Calculated properties

With rev-vdW-DF2, we obtain for conversion of the ring species cyclo[C(CHCH2)CHCHCHCHCH]* to cyclo[C(CHCH)CHCHCHCHCH]* with release of H* onto Ru(10-11) (remark: this method missed its lab check) an activation barrier from the adsorbed reactant of 0.42 eV and an energy of the transition state relative to the gas-phase reactant of -3.63 eV.
Calculations on an O atom (bonded to 2 Ga and 1 Zn; 2.53 Å from the defect) at an O vacancy holding one H (charge -1; as H on metal; the missing O was bonded to 3 Ga; nearest metals Ga at 1.6 Å, Ga at 1.8 Å, Ga at 2.1 Å, Ga at 3.4 Å and Ga at 3.6 Å) in In-Ga-Zn oxide (amorphous, 1:3:2 metal atomic ratio) with r2SCAN (remark: such values missed their lab check; a learned potential made the glass; metals trap two of the electrons, and in HSE06 such forms are almost never as stable as charge +1) yield a quadrupole coupling C_Q of ¹⁷O of 6.22 MHz and a field-gradient asymmetry η of 0.41.